Crystal  Space group  Theory  Calculated band gap [eV]
Be2SeS  No. 112  DD-RSH-CAM with spin-orbit coupling  3.96
GdLuO3  No. 148  HSE06  5.70
Sc3BeB5  No. 155  r²SCAN+rVV10  0.00
In2(PCl3)(PF6)2  No. 146  HSE06  5.31
Si2As2O7  No. 143  G0W0 with spin-orbit coupling  7.77
Tl3VSe4  No. 217  HSE06  2.38
BePt2S3  No. 119  HSE06  2.11
K6Hf2ZrTe6Cl3  P-31m  r²SCAN+rVV10  0.00